Simulation summary

KAuCl2 (C2/m), (100) surface, 12.2 Å film
functional: mBEEF
E<sub>vac</sub> − E<sub>CBM</sub>: 2.8 eV

tetragonal BaPbCl<sub>4</sub> (barium lead chloride) (P4/mmm), (101) surface, 12.2 Å film
functional: r²SCAN
E<sub>surf</sub>: 0.2 J/m2

MgSc2Fe (P4/mmm)
functional: HSEsol
calculated bandgap energy: 0.0 eV

cubic Li<sub>4</sub>HF<sub>3</sub> (Pm-3m)
functional: GGA-PBEsol
lattice parameter a: 4.004 Å